Task: estimate the PBEsol result for AlGaPSb (I212121) (sheared by +3.6% between the [100] and [001] axes).
Answer: calculated Eg (direct) 0.340 eV

Task: estimate the PBEsol result for Fe3PtPdNi (Pmm2).
Answer: atomic volume 12.6 Å^3/atom